Calculated properties

## Mo3Si in Pm-3n, (110) surface, outer planes as cut: Mo2/Si2/Mo2/Mo2 at depths of 0.0/0.9/1.7/2.6 Å
optB88-vdW//rev-vdW-DF2 results
remark: not checked against measurements
work function: 4.18 eV

## AlRu in Pm3̄m, #221, (5 1̄ 1) facet, unreconstructed, vicinal to Al-ended (100), third lowest-energy edge termination in PBEsol at midway chemical potentials, whose least coordinated atom is Al with 7 neighbours, with 1 fewer Al atom per period than the crystal and its terraces would have
GGA-PBEsol results
remark: not checked against measurements
work function: 3.96 eV

## Ti(0001) under 3% of biaxial tension
RPBE results
work function: 3.90 eV

## Ir in Fm3̄m, #225, (1 1 2)-oriented surface, unreconstructed (111) vicinal
GGA-PBEsol results
remark: not checked against measurements
work function: 5.39 eV
measured: Ir (fcc, Fm-3m): work function = 5.3 eV (polycrystal)

## W(110) under 1.5% of biaxial tension
r2SCAN+rVV10 results
work function: 4.92 eV

## Pd-doped Cu(111) with 0.25 ML Pd substituted in the surface layer
GGA-PBEsol results
remark: the added element's arrangement is assumed
work function: 5.03 eV

## Pd-doped Rh(111) with 0.25 ML Pd substituted in the surface layer
r2SCAN+rVV10 results
remark: the slab's magnetism may be an artefact; the added element's arrangement is assumed
work function: 5.18 eV

## AlCu in C2/m, #12, (1 1 1)-oriented surface, outer planes as cut: Cu/Al/Al/Cu2 at depths of 0.0/0.7/0.8/1.1 Å, axes: 12.1 × 4.1 × 6.9 Å
RPBE//rev-vdW-DF2 results
remark: not checked against measurements
work function: 4.26 eV